Simulation summary

According to r2SCAN, TiNb2Ir9 (P4/mmm) has a nearest neighbours (Nb–Ir) of 2.73 Å, a nearest neighbours (Ir–Ir) of 2.74 Å and a nearest neighbours (Ti–Ir) of 2.74 Å.
According to r2SCAN, Re2SbO6 (C2/c) has a unscreened plasma energy of free electrons of 2.49 eV, a least unscreened plasma energy over polarisations of 0.63 eV, a sunlight absorbed by an opaque piece of 64 %, a daylight through a 10 nm film of 64 %, a width of hyperbolic range of 0.23 eV and a mean interband ε2 from 800 to 2500 nm of 13.